First-principles data

DD-PBE0 run on NbSc2LiO6 (space group R3) finished: computed widest gap near the Fermi level = 6.160 eV, computed gap between filled and empty levels = 6.160 eV
HSE06 run on NaHgF3 (space group R3c) finished: computed widest gap near the Fermi level = 3.431 eV, computed gap between filled and empty levels = 3.431 eV
HSE06 run on ScBiFe2O6 (space group Amm2), neutral O vacancy (next to 1 Fe), 30-atom cell (remark: not the ground state) finished: computed widest gap near the Fermi level = 1.595 eV, computed gap between filled and empty levels = 1.595 eV, net spin moment of the cell = 28 μB, largest spin moment on one atom = 3.955 μB
r2SCAN run on K3B6O10Cl (space group R3m), V_K^{×}, cell size N_atoms = 60 finished: computed widest gap near the Fermi level = 6.300 eV, computed gap between filled and empty levels = 0.000 eV
mBEEF run on Al6P3AsSb2 (space group Pm), O_i^{×}, cell size N_atoms = 24 finished: computed widest gap near the Fermi level = 1.306 eV, computed gap between filled and empty levels = 1.306 eV
LDA run on Mg2SiO4 (space group P-3m1) finished: computed widest gap near the Fermi level = 4.764 eV, computed gap between filled and empty levels = 4.764 eV [experiment: Mg2SiO4 (forsterite, Pnma): band gap 8.7 eV (300 K, normal-incidence specular reflectance)]
r2SCAN+D3(BJ)-ATM run on Al4CdP4Se (space group R3m), V_Al^{×} (site 4 of 4), cell size N_atoms = 40 finished: computed widest gap near the Fermi level = 0.922 eV, computed gap between filled and empty levels = 0.000 eV
HSE06 run on RuLaCa2O6 (space group R-3), Re_Ru, site fraction 1/4 (remark: doubtful) finished: computed widest gap near the Fermi level = 0.914 eV, computed gap between filled and empty levels = 0.000 eV, net spin moment of the cell = 7 μB, largest spin moment on one atom = 2.059 μB